Calculated properties

Crystal  Space group  Method  Volume per atom [Å³/atom]
Pb$_2$HgCl$_6$  P-62m  r2SCAN+rVV10  23.5
LiMo$_3$Se$_3$  P6$_3$/m  r²SCAN  22.3